Calculated properties

r²SCAN predicts that MgCo3Al2 (P4/mmm, #123) has an unscreened intraband plasma energy of 4.22 eV, a smallest principal Drude plasma energy ħω_p of 3.71 eV, a lowest bulk plasmon energy of 17.82 eV, a −Re(ε)/Im(ε) at a wavelength of 633 nm of 0.02, a fraction of incident sunlight absorbed by an opaque specimen of 45 % and a light transmittance τv of a 10 nm layer of 28 %.

r²SCAN+rVV10 predicts that C12H14CaN4O8 (C2/c, #15) has a 2p-projected electron count per C site in the occupied bands of 2.8, a C 2p-band center vs. VBM (occupied states) of -4.52 eV, a 2p-projected electron count per O site in the occupied bands of 4.6, an O 2p-band center vs. VBM (occupied states) of -3.46 eV, a 2p-projected electron count per N site in the occupied bands of 2.7 and a N 2p-band center vs. VBM (occupied states) of -5.16 eV.

r²SCAN+U gives VO2(M1) (P21/c) an average Bader volume per V atom of 6.9 Å³ and an average Bader volume per O atom of 11.4 Å³.

r²SCAN+rVV10 gives Cd(PF6)Cl (P1, #1) a 2p-projected electron count per F site in the occupied bands of 5.6 and a F 2p-band center vs. VBM (occupied states) of -4.04 eV.

r²SCAN gives HfNbPd (P4/nmm, #129) a B0 of 154 GPa.

r²SCAN+rVV10 gives RbBiIn2I6 (R3) an electric field gradient Vzz at Rb of 0.22 ×10²¹ V/m², a η of the EFG at Rb of 0.00, an abs(CQ) for Rb of 0.725 MHz, a highest NQR transition frequency for Rb of 0.363 MHz, an electric field gradient Vzz at Bi of -0.74 ×10²¹ V/m² and a η of the EFG at Bi of 0.00.

r²SCAN gives ScAgSn2 (P4/mmm, #123) an electric field gradient Vzz at Sc of -0.17 ×10²¹ V/m², a η of the EFG at Sc of 0.00, an abs(CQ) for Sc of 0.922 MHz, a highest NQR transition frequency for Sc of 0.198 MHz, an electric field gradient Vzz at Ag of 1.75 ×10²¹ V/m² and a η of the EFG at Ag of 0.00.

r²SCAN+rVV10 shifted to the HSE06 gap predicts that Ca5Sn2Te2 (Cmce, #64) has a refractive index in the long-wavelength limit of 3.28, a high-frequency relative permittivity of 10.7, an index of refraction at 589 nm of 3.76, a long-wavelength birefringence of 0.241, a Δn(589 nm) of 0.294 and a direct absorption onset at α = 1 μm⁻¹ of 1.43 eV.

r²SCAN + SOC predicts that MnAu5Ga (Cmcm) has a magnetocrystalline anisotropy energy per unit volume of 0.57 MJ/m³ and a magnetic anisotropy energy (MAE) of 0.44 meV per magnetic atom.

r²SCAN+rVV10 predicts that C15H12Br2N2O3 (Cc, #9) has a 2p-projected electron count per N site in the occupied bands of 3.3, a N 2p-band center vs. VBM (occupied states) of -5.53 eV, a 4p-projected electron count per Br site in the occupied bands of 5.0 and a Br 4p-band center vs. VBM (occupied states) of -2.62 eV.

r²SCAN+rVV10 shifted to the HSE06 gap predicts that Ca4HgCl8 (C2/m) has a direct absorption onset at α = 1 μm⁻¹ of 4.51 eV, a calculated onset energy in excess of the band gap Eg of 0.01 eV, a direct absorption onset at α = 10 μm⁻¹ of 4.56 eV, a linear absorption coefficient (direct transitions, 589 nm) of 0.00 per μm and a photovoltaic efficiency limit of a 0.5 μm film from direct optical transitions of 0.0 %.

r²SCAN gives Au7GeBi2 (P-4m2, #115) an electronic density of states N(EF) with SO coupling of 0.42 per eV per atom.